Compound & System & Theory & Remark & Result \\
\hline
otherwise bare InP(110) & reaction CH3* → CH2* + H* (decomposition of an adsorbed fragment; the group's H moves to a surface P atom that is three or more bonds from its site, and its C atom bonds to a surface In atom that is two bonds from its site) at two bonded surface atoms (In-CH3 and P-H), 1.47 nm² simulation cell & r2SCAN+rVV10 & - & zero-point correction to the activation barrier -0.20 eV; zero-point correction to the reaction energy -0.10 eV \\
the reaction H2* → 2 H* on Mo(321) precovered with 2.4 acac per nm² & 1.67 nm² cell, acac: acetylacetonate & rev-vdW-DF2 & not checked against measurements; it may split as it lands & reaction energy (each species adsorbed separately) -1.14 eV \\